Calculated properties

* bismuth orthoniobate (BiNbO4) (C2/c), (010) facet, 5.6 Å slab: r2SCAN+D3(BJ)-ATM electron affinity 4.58 eV
* Cd4ZnSSe4 (R3m), (11-20) surface, 6.3 Å film: DFT-LDA electron affinity 4.32 eV
* MgMoN2 (P63/mmc), (11-20) surface, 4.3 Å film: HSE electron affinity 3.65 eV
* Pd2SeS3 (P21), (100) facet, 5.8 Å slab: rev-vdW-DF2 electron affinity 4.82 eV
* BaCuSbSe3 (P21/m), (010) facet, 4.1 Å slab: HISS electron affinity 2.53 eV
* ZrSnPtS6 (Cm), 2D form, number of layers: 1: r2SCAN+rVV10 electron affinity 5.20 eV
* Li2BrI (Cm), (010) facet, 10.8 Å slab: HISS electron affinity 1.76 eV
* Ge2STe (P21/m), (110) facet, 16.4 Å slab: SCAN+rVV10 electron affinity 4.35 eV
* ZrSe2I2, Hf-on-Zr substitution in a sheet, with 16.7% hafnium: DFT-LDA electron affinity 4.72 eV
* HfTiNi2Si2 (R3m), (11-20) facet, 7.9 Å slab: r²SCAN electron affinity 3.93 eV
* Rb2NiBr4Cl2 (I4/mmm), (101) facet, 17.3 Å slab: HSE (remark: doubtful: this k-mesh is coarse for a metal) electron affinity 5.63 eV
* FeAlO4 (I41md), (110) facet, 8.7 Å slab: HSE (remark: not the ground state) electron affinity 7.39 eV
* dibarium silicide (Ba2Si) (Pnma), (001) facet, 14.9 Å slab: HSE12s electron affinity 1.83 eV
* V2Cr2GaSe8 (Imm2), (110) surface, 10.1 Å film: HSE (remark: doubtful: this k-mesh is coarse for a metal) electron affinity 4.75 eV
* AgCuAl2S4 (I-42m), (100) facet, 8.0 Å slab: r²SCAN electron affinity 4.87 eV
* BaMgAsF (P4/nmm), (100) facet, 6.5 Å slab: r²SCAN electron affinity 2.42 eV
* elemental silicon (Si) (P21/m), (010) facet, 9.6 Å slab, dangling bonds saturated with H: DFT-LDA electron affinity 3.47 eV
* CuV2F12, O substituting for F (site 6 of 6) in a sheet, 8.33% O: HSE (remark: doubtful) electron affinity 7.34 eV
* CoPTe (Pca21), (010) facet, 17.4 Å slab: r²SCAN electron affinity 4.55 eV
* Ba2NiF6 (P-3m1), (0001) surface, 9.0 Å film: LDA+U electron affinity 0.94 eV
* CuHg2BS4 (I-4), (100) facet, 10.9 Å slab: r²SCAN electron affinity 5.08 eV
* Na3H2I, (100) film, about 9 Å thick (on the ordered crystal's own axes): PBEsol+D3(BJ) electron affinity 1.17 eV
* beta-cobalt(II) pyroarsenate (C2/m), (110) facet, 5.0 Å slab: HSE electron affinity 4.11 eV
* HgS (Pmmn), (100) surface, 4.2 Å film: HSE electron affinity 3.91 eV